Computed values

- monoclinic Cs2F6Rb3 (C2/m): r2SCAN nearest neighbours (Rb–F) 2.74 Å, nearest neighbours (Cs–F) 2.91 Å
- tetragonal Bi8Pt3Sr4 (P-4m2): r²SCAN+rVV10 nearest neighbours (Pt–Bi) 2.69 Å, nearest neighbours (Bi–Bi) 3.32 Å, nearest neighbours (Sr–Pt) 3.35 Å
- rhombohedral Au6Ba2GeNi (R-3m): r2SCAN nearest neighbours (Ni–Au) 2.50 Å, nearest neighbours (Au–Ge) 2.52 Å, nearest neighbours (Ba–Au) 3.54 Å
- tetragonal Pd4Pt4Sn (I4/mmm): r2SCAN nearest neighbours (Pt–Pt) 2.78 Å, nearest neighbours (Pd–Sn) 2.79 Å
- orthorhombic O3TiTl2 (Pnma): r2SCAN nearest neighbours (Ti–O) 1.78 Å, nearest neighbours (Tl–O) 2.42 Å
- ScNbAl4 (F-43m): r2SCAN nearest neighbours (Al–Al) 2.60 Å, nearest neighbours (Nb–Al) 3.06 Å, nearest neighbours (Sc–Al) 3.06 Å
- tetragonal Al2Co2IrRhTi2 (P-4m2): r2SCAN nearest neighbours (Co–Al) 2.59 Å, nearest neighbours (Rh–Al) 2.59 Å, nearest neighbours (Ti–Co) 2.59 Å, nearest neighbours (Ti–Ir) 2.59 Å
- tetragonal FeIr2Ti (P4/mmm): r2SCAN nearest neighbours (Fe–Ir) 2.65 Å, nearest neighbours (Ti–Ir) 2.65 Å
- hexagonal B6ScTa2 (P6/mmm): r2SCAN nearest neighbours (B–B) 1.78 Å, nearest neighbours (Sc–B) 2.45 Å, nearest neighbours (Ta–B) 2.45 Å
- tetragonal AlRh2Sc (P4/mmm): r2SCAN nearest neighbours (Rh–Al) 2.68 Å, nearest neighbours (Sc–Rh) 2.68 Å
- monoclinic NpPaSe4Tl2 (P2/m): r²SCAN+rVV10 nearest neighbours (Pa–Se) 2.89 Å, nearest neighbours (Np–Se) 2.94 Å, nearest neighbours (Tl–Se) 3.27 Å
- Am3TaO7 (Cmcm): r2SCAN nearest neighbours (Ta–O) 1.99 Å, nearest neighbours (Am–O) 2.27 Å
- tetragonal K2Te4TlV (I-42m): r²SCAN+rVV10 nearest neighbours (V–Te) 2.51 Å, nearest neighbours (Tl–Te) 3.21 Å, nearest neighbours (K–Te) 3.47 Å
- LaRhSe (P3m1): r2SCAN nearest neighbours (Rh–Se) 2.52 Å, nearest neighbours (La–Rh) 3.13 Å
- Ba2MnS4 (Pnma): r²SCAN+rVV10 nearest neighbours (Mn–S) 2.14 Å, nearest neighbours (Ba–S) 3.17 Å
- triclinic C16H12Cl3NO4 (P1): r²SCAN+rVV10 nearest neighbours (C–H) 1.08 Å, nearest neighbours (C–O) 1.21 Å, nearest neighbours (O–N) 1.22 Å, nearest neighbours (C–C) 1.38 Å, nearest neighbours (C–Cl) 1.74 Å
- MgAu2F12 (C2/c): r2SCAN nearest neighbours (Au–F) 1.88 Å, nearest neighbours (Mg–F) 2.01 Å
- rhombohedral F6Fr2RbV (R-3m): r²SCAN+U nearest neighbours (V–F) 1.95 Å, nearest neighbours (Rb–F) 2.70 Å, nearest neighbours (Fr–F) 3.30 Å
- trigonal AsHfPTi (P-3m1): r2SCAN nearest neighbours (Ti–P) 2.46 Å, nearest neighbours (Hf–P) 2.55 Å, nearest neighbours (Ti–As) 2.66 Å
- ZnInF5 (C2/c): r2SCAN nearest neighbours (Zn–F) 1.98 Å, nearest neighbours (In–F) 2.02 Å
- tetragonal Ga4PtRh (P4/mmm): r2SCAN nearest neighbours (Rh–Ga) 2.53 Å, nearest neighbours (Pt–Ga) 2.58 Å
- sorensenite (Na4Be2SnSi6O18·2H2O): r2SCAN nearest neighbours (H–O) 0.98 Å, nearest neighbours (Be–O) 1.58 Å, nearest neighbours (Si–O) 1.59 Å, nearest neighbours (Sn–O) 2.04 Å, nearest neighbours (Na–O) 2.36 Å
- trigonal Ba6Cl6F12Mn2Zn (P-3): r²SCAN+U nearest neighbours (Mn–F) 2.13 Å, nearest neighbours (Zn–Cl) 2.48 Å, nearest neighbours (Ba–F) 2.63 Å
- tetragonal GeScY (I4/mmm): r2SCAN nearest neighbours (Sc–Ge) 2.90 Å, nearest neighbours (Y–Ge) 3.03 Å
- orthorhombic Cu2La2Pd3 (Cmcm): r2SCAN nearest neighbours (Pd–Cu) 2.55 Å, nearest neighbours (La–Pd) 2.94 Å
- monoclinic Au6Mn2Pt (C2/m): r2SCAN nearest neighbours (Au–Au) 2.78 Å, nearest neighbours (Mn–Pt) 2.78 Å, nearest neighbours (Mn–Au) 2.79 Å
- orthorhombic AgAl2La6 (Immm): r2SCAN nearest neighbours (Al–Al) 2.62 Å, nearest neighbours (La–Al) 3.15 Å, nearest neighbours (La–Ag) 3.28 Å
- triclinic C10H24GaN3 (P-1): r²SCAN+rVV10 nearest neighbours (H–C) 1.09 Å, nearest neighbours (N–C) 1.44 Å, nearest neighbours (Ga–C) 1.99 Å
- tetragonal Al4Au3Ca2In (P-4m2): r2SCAN nearest neighbours (Au–Al) 2.48 Å, nearest neighbours (In–Al) 2.71 Å, nearest neighbours (Ca–Al) 3.30 Å
- rhombohedral CaCl8Cs3Tl3 (R-3m): r²SCAN+rVV10 nearest neighbours (Ca–Cl) 2.76 Å, nearest neighbours (Tl–Cl) 3.18 Å, nearest neighbours (Cs–Cl) 3.39 Å
- Ta2Nb2Tc (I4/mmm): r2SCAN nearest neighbours (Ta–Tc) 2.76 Å, nearest neighbours (Nb–Nb) 2.80 Å
- orthorhombic CuFrSe3U (Cmcm): r²SCAN+rVV10 nearest neighbours (Cu–Se) 2.42 Å, nearest neighbours (U–Se) 2.82 Å, nearest neighbours (Fr–Se) 3.66 Å